formula	symmetry	case	functional	result
Sc16PdCu32Ga15	Im-3m, #229	-	DFT-r2SCAN	density 7.02 g/cm³; energy above competing phases 32 meV/atom; cohesive energy 4.08 eV/atom; states at Fermi level 0.35 per eV per atom
marcasite FeS2	Pnnm, #58	H at an interstitial site	the study of a defect (r2SCAN, against HSE06's band edges)	defect's formation energy in mid-gap, under the growth that favours it 2.34 eV